Simulation summary

Crystal  Space group  Case  Functional  Remark  Result
Sr2PuBr6  C2/m, monoclinic  -  r²SCAN+rVV10  -  exfoliation energy (E_exf) 9.7 meV Å⁻²; E_exf 56 meV/atom; exfoliation energy relative to a lower-energy bulk stacking 10.7 meV Å⁻²
PtS  P42/m  (001) surface, ending in half a plane of Pt over 2 S, from the bulk band edges  DFT (r2SCAN)  -  E_vac − E_CBM 5.3 eV
ordered Hf0.5Zr0.5O2  Pc, monoclinic  defect pair of interstitial H and a Hf monovacancy, alloy with ordered site occupancy  PBE0  -  (-3/-1) thermodynamic transition level above the valence band edge 2.03 eV
CuMg2InS4  I-42m, tetragonal  S monovacancy  DD-RSH-CAM  -  (0/+2) thermodynamic transition level above the valence band edge 1.39 eV; (0/+2) thermodynamic transition level below the conduction band edge 1.94 eV; (-2/0) thermodynamic transition level above the valence band edge 3.21 eV; (-2/0) thermodynamic transition level below the conduction band edge 0.12 eV
Ag2CdSnS4  I-42m  Sn on Cd's site, in the growth that favours it most  r²SCAN+rVV10 with HSE06 band edges  further charges may be stable  formation energy (charge +2, Fermi level at VBM) -0.26 eV; formation energy (charge +1, Fermi level at VBM) 0.37 eV; formation energy (charge 0, Fermi level at VBM) 0.99 eV
monoclinic Cu2SiS3  -  Cu self-interstitial  r²SCAN with HSE06 band edges  -  emission FWHM at 300 K for hole capture in charge state -1 0.33 eV
Sr4Sn3O10(1 0 0) surface  I4/mmm, tetragonal  top layer Sr4Sn3O10, then Sr4Sn3O10, from the bulk band edges  hybrid DFT (HSE06)  -  E_vac − E_CBM 2.0 eV
MnIr2(0 0 1) surface  Cm, monoclinic  top layer Ir, then Ir and Mn  DFT (r2SCAN)  -  workfunction 5.3 eV
2H-WSe2  -  vanadium incorporated on the W sublattice  r²SCAN+rVV10 with HSE06 band edges  -  (-1/0) thermodynamic transition level above the valence band edge 0.30 eV; (-1/0) thermodynamic transition level below the conduction band edge 1.20 eV
CuInSiS4  I-4, tetragonal  Cu monovacancy, at the chemical potential limit most favorable to the defect  r²SCAN with HSE06 band edges  further charges may be stable  formation energy (charge 0, Fermi level at VBM) 0.91 eV; formation energy (charge -1, Fermi level at VBM) 1.34 eV
double perovskite Ba2TmNbO6  -  N incorporated on the O sublattice  r²SCAN with HSE06 band edges  further charges may be stable  number of unpaired electrons (q = +3) 0.00; number of unpaired electrons (q = +2) 1; number of unpaired electrons (q = 0) 1; number of unpaired electrons (q = -1) 0.00
Na2CuH3  Cmce, orthorhombic  Sm incorporated on the Na sublattice, 8f (0, 0.05, 0.15), at equilibrium with the competing phases the host would decompose into  r²SCAN with HSE06 band edges  -  formation energy (charge +2, Fermi level at VBM) -1.45 eV; formation energy (charge +1, Fermi level at VBM) 0.34 eV; formation energy (charge 0, Fermi level at VBM) 2.92 eV; formation energy (charge -1, Fermi level at VBM) 6.09 eV; formation energy (charge -2, Fermi level at VBM) 9.73 eV
shandite Ni3Sn2S2  -  neutral Sn monovacancy, Wyckoff position 3a at (0, 0, 0), Sn-rich limit  DFT (r2SCAN)  -  formation energy E_f 1.1 eV
MgSnAsP  I212121, orthorhombic  C incorporated on the As sublattice, at the chemical potential limit most favorable to the defect  r²SCAN+rVV10 with HSE06 band edges  -  formation energy (charge +1, Fermi level at VBM) 3.59 eV; formation energy (charge 0, Fermi level at VBM) 3.57 eV; formation energy (charge -1, Fermi level at VBM) 3.62 eV
ordered Cu3Ta0.5Nb0.5Se4  F-43m, cubic  Nb antisite on the Ta site, at the chemical potential limit most favorable to the defect  r²SCAN with HSE06 band edges  -  formation energy (charge 0, Fermi level at VBM) 0.07 eV
C6H3N2SBr  P-1  H vacancy, site 2i at 0.16 0.39 0.13, in equilibrium with the phases into which the crystal would decompose  r²SCAN+rVV10 with HSE06 band edges  further charges may be stable  defect formation energy with E_F halfway between the VBM and CBM 1.80 eV
monoclinic Y2O3  C2/m, monoclinic  Ca incorporated on the Y sublattice, crystallographic site 4i, (x, y, z) = (0.19, 0, 0.14)  r²SCAN with HSE06 band edges  -  PL FWHM (300 K, electron capture, initial charge 0) 0.60 eV
2H-MoSeS  P63mc, hexagonal  Ho incorporated on the Mo sublattice  r²SCAN+rVV10 with HSE06 band edges  further charges may be stable  number of unpaired non-4f electrons (q = 0) 1; number of unpaired non-4f electrons (q = -1) 0.00
ordered In0.5Ga0.5As  -  interstitial Cl diffusion, ordered zinc-blende, -1 charge state  CCSD(T) embedded in RPA+  The lowest form's or the saddle's largest moves, in the smaller cell and then in HSE06, add up to over 0.8 Å, so HSE06's value is less sure; The program warned of gap_may_close; not checked against measurements  E_m in the (0 0 1) plane 0.53 eV
Rb2AgAs3Se6  P21/c, monoclinic  Sn incorporated on the As sublattice, 4e site (0.34, 0.54, 0.37)  r²SCAN+rVV10 with HSE06 band edges  -  (-1/0) thermodynamic transition level above the valence band edge 0.75 eV; (-1/0) thermodynamic transition level below the conduction band edge 1.39 eV
Fe2B2O5(1 0 -1) surface  P-1, triclinic  top layer O, then Fe, B and 2 O  r²SCAN+U  -  outward relaxation of surface O atoms relative to the slab center 0.13 Å
CrO2F2(0 0 1) surface  P21/c, monoclinic  top layer F, then O, from the bulk band edges  hybrid DFT (HSE06)  -  E_vac − E_CBM 5.9 eV
Ba4PtTi2O10  Cmce, orthorhombic  -  DFT (r2SCAN)  -  E_above_hull 0.0 meV/atom; cohesive energy E_c 5.93 eV/atom; density ρ 6.52 g/cc; ΔE_f with SOC -2.900 eV/atom
LuBiO3  Pnma, orthorhombic  N incorporated on the O sublattice, 8d (0.18, 0.56, 0.67), at the defect's most favourable chemical potentials  r²SCAN with HSE06 band edges  further charges may be stable  formation energy (charge +3, Fermi level at VBM) 1.97 eV; formation energy (charge +2, Fermi level at VBM) 2.69 eV; formation energy (charge +1, Fermi level at VBM) 3.23 eV; formation energy (charge 0, Fermi level at VBM) 3.90 eV; formation energy (charge -1, Fermi level at VBM) 4.72 eV